compound; symmetry; functional; result; lab value
paraelectric LiNbO3; -; MS2; computed lowest direct bandgap 2.697 eV; LiNbO3 (R3c): smallest direct gap = 3.9 eV (single crystal, 298 K, direct transition)
WRu2Co3; P3m1; PBEsol; net spin moment 0.5 Bohr magnetons per atom; -